DFT results

| Compound | Symmetry | System | Functional | Remark | Result |
|---|---|---|---|---|---|
| K2NiF4-type Ba2ZrO4 | - | +1% uniaxial strain along [001] | DFT-LDA | - | strain-induced change in total energy 0.866 meV atom⁻¹; σ_uniaxial (tensile > 0) 1.796 GPa |
| trigonal TiW2CrN4 | P3m1 | -3.6% biaxial strain in the (0001) plane, other dimensions held | CHGNet 0.3.0 (machine-learned potential) | - | strain-induced change in total energy 44.72 meV atom⁻¹; average in-plane stress (tensile positive) -23.80 GPa |
| AlB2-type yttrium disilicide | - | +2.25% shear strain between [1-100] and [11-20] | r2SCAN meta-GGA | doubtful: the k-mesh, or the interpolation on it, may be too coarse | strain-induced change in total energy -1.202 meV atom⁻¹; shear stress -0.668 GPa |
| tetragonal AgCo4 | I4/m | +1.5% biaxial strain in the (001) plane | PET-OMat-S (machine-learned potential) | - | strain-induced change in total energy 2.143 meV atom⁻¹; average in-plane stress (tensile positive) 1.769 GPa |
| orthorhombic BaScCuSe3 | Cmcm | +1.5% uniaxial strain along [100] | SevenNet-l3i5 (machine-learned potential) | - | strain-induced change in total energy 1.266 meV atom⁻¹; σ_uniaxial (tensile > 0) 1.097 GPa |
| 2H-tungsten disulfide | P63/mmc | +1.2% shear strain between [1-100] and [0001] | r2SCAN+D3(BJ) | - | strain-induced change in total energy 0.137 meV atom⁻¹; shear stress 0.202 GPa |
| tetragonal Hg2MgSTe2 | I-4m2 | -1% biaxial strain in the (110) plane | r2SCAN meta-GGA | - | strain-induced change in total energy 0.789 meV atom⁻¹; average in-plane stress (tensile positive) -0.384 GPa |
| tetragonal SrZnBiF | P4/nmm | +1.5% biaxial strain in the (001) plane | N12 | - | strain-induced change in total energy 2.212 meV atom⁻¹; average in-plane stress (tensile positive) 1.169 GPa |
| orthorhombic Fe14CoCd | Cmmm | +2.4% biaxial strain in the (001) plane, other dimensions held | PET-OMat-S (machine-learned potential) | - | strain-induced change in total energy 14.56 meV atom⁻¹; average in-plane stress (tensile positive) 7.734 GPa |
| L12 CoPt3 | - | +0.5% uniaxial strain along [001] | PET-OMat-S (machine-learned potential) | - | strain-induced change in total energy 0.182 meV atom⁻¹; σ_uniaxial (tensile > 0) 0.795 GPa |
| trigonal Cd2Hg2STe3 | P3m1 | -1% biaxial strain in the (0001) plane | DFT (PBEsol) | - | strain-induced change in total energy 1.495 meV atom⁻¹; average in-plane stress (tensile positive) -0.755 GPa |
| tetragonal FePd4Zn | P4/mmm | +2.4% shear strain between [110] and [001] | PET-OMat-S (machine-learned potential) | not the ground state | strain-induced change in total energy 2.089 meV atom⁻¹; shear stress 1.922 GPa |
| trigonal Ga6TeSe2S3 | P3m1 | +1% uniaxial strain along [1-100] | rev-vdW-DF2 | - | strain-induced change in total energy 0.566 meV atom⁻¹; σ_uniaxial (tensile > 0) 0.827 GPa |
| orthorhombic TaPtSi | Pnma | -0.75% biaxial strain in the (001) plane | MACE-MPA-0 (machine-learned potential) | - | strain-induced change in total energy 2.158 meV atom⁻¹; average in-plane stress (tensile positive) -3.118 GPa |
| cubic KVCl6 | F-43m | +2% uniaxial strain along [111] | DFT (PBEsol) | - | strain-induced change in total energy 0.242 meV atom⁻¹; σ_uniaxial (tensile > 0) 0.219 GPa |
| CoNi2Ga | P4/mmm | -3% biaxial strain in the (001) plane | SevenNet-l3i5 (machine-learned potential) | - | strain-induced change in total energy 13.74 meV atom⁻¹; average in-plane stress (tensile positive) -6.900 GPa |
| tetragonal VPt3Zn2 | P4/mmm | -1.6% biaxial strain in the (001) plane | SevenNet-l3i5 (machine-learned potential) | - | strain-induced change in total energy 5.408 meV atom⁻¹; average in-plane stress (tensile positive) -3.824 GPa |
| orthorhombic La2LuNiAl3Ge2 | Amm2 | +1% uniaxial strain along [010] | MACE-MPA-0 (machine-learned potential) | - | strain-induced change in total energy 0.266 meV atom⁻¹; σ_uniaxial (tensile > 0) 0.400 GPa |
| hexagonal zirconium disulfide | P63mc | +1% biaxial strain in the (0001) plane | MACE-MPA-0+D3(BJ) (machine-learned potential) | - | strain-induced change in total energy 2.325 meV atom⁻¹; average in-plane stress (tensile positive) 1.619 GPa |
| monoclinic LaYTa2O8 | P2 | +3.6% shear strain between [010] and [001] | CHGNet 0.3.0 (machine-learned potential) | - | strain-induced change in total energy 2.475 meV atom⁻¹; shear stress 1.660 GPa |
| rhombohedral CdHgS2 | R3m | -0.75% biaxial strain in the (10-10) plane | mBEEF | - | strain-induced change in total energy 0.951 meV atom⁻¹; average in-plane stress (tensile positive) -0.616 GPa |
| Ca2Al3Ga5 | Amm2 | +3% biaxial strain in the (010) plane, other dimensions held | PET-OMat-S (machine-learned potential) | - | strain-induced change in total energy 13.41 meV atom⁻¹; average in-plane stress (tensile positive) 3.202 GPa |
| triclinic ZnTl3AsSe4 | P1 | +1% biaxial strain in the (001) plane, other dimensions held | CHGNet 0.3.0 (machine-learned potential) | doubtful: it relaxed to a cell whose proportions differ from the given one's by over 8% | strain-induced change in total energy 0.342 meV atom⁻¹; average in-plane stress (tensile positive) 0.169 GPa |
| monoclinic VFe5S8 | Pm | -0.8% biaxial strain in the (001) plane | CHGNet 0.3.0 (machine-learned potential) | - | strain-induced change in total energy 0.481 meV atom⁻¹; average in-plane stress (tensile positive) -0.555 GPa |
| trigonal NbWMn4 | P-3m1 | +1% biaxial strain in the (0001) plane | DFT (PBEsol) | - | strain-induced change in total energy 3.671 meV atom⁻¹; average in-plane stress (tensile positive) 4.728 GPa |
| tetragonal Sn2Si5C | I-4 | +3.6% biaxial strain in the (001) plane, other dimensions held | MACE-MPA-0 (machine-learned potential) | - | strain-induced change in total energy 18.43 meV atom⁻¹; average in-plane stress (tensile positive) 3.895 GPa |
| tetragonal Ti2Cu3 | I4/mmm | +1% biaxial strain in the (001) plane | SevenNet-l3i5 (machine-learned potential) | - | strain-induced change in total energy 0.956 meV atom⁻¹; average in-plane stress (tensile positive) 1.112 GPa |
| rhombohedral Cs4RbCuSb2 | R-3m | +2% uniaxial strain along [1-100] | DFT (PBEsol) | - | strain-induced change in total energy 0.310 meV atom⁻¹; σ_uniaxial (tensile > 0) 0.108 GPa |
| rhombohedral lanthanum aluminate | - | -1% biaxial strain in the (10-10) plane | PET-OMat-S (machine-learned potential) | - | strain-induced change in total energy 2.447 meV atom⁻¹; average in-plane stress (tensile positive) -3.799 GPa |
| hexagonal Ag3Sn | P63/mmc | -0.8% biaxial strain in the (10-10) plane | PET-OMat-S (machine-learned potential) | - | strain-induced change in total energy 0.655 meV atom⁻¹; average in-plane stress (tensile positive) -0.670 GPa |
| ZnGaAsS | R3m | +1.6% biaxial strain in the (0001) plane, other dimensions held | r2SCAN+D3(BJ)-ATM | - | strain-induced change in total energy 6.163 meV atom⁻¹; average in-plane stress (tensile positive) 2.821 GPa |
| tetragonal ScAgCu2F8 | I-4 | +3.6% biaxial strain in the (001) plane | MACE-MPA-0 (machine-learned potential) | - | strain-induced change in total energy 12.55 meV atom⁻¹; average in-plane stress (tensile positive) 4.306 GPa |